First-principles data

PtPdSe₂S₂ (space group P2₁/c, #14) by GGA-PBEsol → shortest distance from Pd to its first shell of neighbours 2.329 Å, longest distance from Pd to its first shell of neighbours 2.426 Å
PdNiTe4 (space group P2/m) by PBE+D3(BJ) → shortest distance from Pd to its first shell of neighbours 2.698 Å, longest distance from Pd to its first shell of neighbours 2.699 Å
CoPdNi2Si8 (space group Cm) by r²SCAN → shortest distance from Pd to its first shell of neighbours 2.434 Å, longest distance from Pd to its first shell of neighbours 2.485 Å
Pt₄Ni₄Pd₃Si₅ (space group Pm, #6) by GGA-PBEsol → shortest distance from Pd to its first shell of neighbours 2.381 Å, longest distance from Pd to its first shell of neighbours 2.982 Å
Pd₂Ni₂GeSi₃ (space group Pm, #6) by GGA-PBEsol → shortest distance from Pd to its first shell of neighbours 2.327 Å, longest distance from Pd to its first shell of neighbours 2.852 Å
PtPdNi2Si4 (space group Pm) by GGA-PBE → shortest distance from Pd to its first shell of neighbours 2.357 Å, longest distance from Pd to its first shell of neighbours 2.824 Å
Ti₃PdSi₄ (space group Pm, #6) by r²SCAN → shortest distance from Pd to its first shell of neighbours 2.472 Å, longest distance from Pd to its first shell of neighbours 2.893 Å
Pd2GeSi (space group P21) by GGA-PBEsol → shortest distance from Pd to its first shell of neighbours 2.426 Å, longest distance from Pd to its first shell of neighbours 3.189 Å
CoPd₂NiGe₄ (space group Pm, #6) by GGA-PBE → shortest distance from Pd to its first shell of neighbours 2.468 Å, longest distance from Pd to its first shell of neighbours 2.928 Å
Ba2Pt5Pd5 (space group Cmmm), -2.25% biaxial strain in the (001) plane by GGA-PBEsol (remark: doubtful) → shortest distance from Pd to its first shell of neighbours 2.664 Å, longest distance from Pd to its first shell of neighbours 2.713 Å
PtPdTe₄ (space group C2/m, #12) by GGA-PBEsol → shortest distance from Pd to its first shell of neighbours 2.694 Å, longest distance from Pd to its first shell of neighbours 2.707 Å
ZrTiPd2Si4 (space group Pm) by GGA-PBEsol → shortest distance from Pd to its first shell of neighbours 2.466 Å, longest distance from Pd to its first shell of neighbours 2.740 Å
Pt₃PdGeSi₃ (space group Pm, #6) by GGA-PBEsol → shortest distance from Pd to its first shell of neighbours 2.429 Å, longest distance from Pd to its first shell of neighbours 2.963 Å
KLaPdO₃ (space group C2/m, #12) by GGA-PBE → shortest distance from Pd to its first shell of neighbours 2.019 Å, longest distance from Pd to its first shell of neighbours 2.088 Å
CoPd3Ni2 (space group C2/m) by LDA → shortest distance from Pd to its first shell of neighbours 2.544 Å, longest distance from Pd to its first shell of neighbours 2.629 Å
PdNiGe₂ (space group P2₁/m, #11) by GGA-PBE → shortest distance from Pd to its first shell of neighbours 2.522 Å, longest distance from Pd to its first shell of neighbours 2.962 Å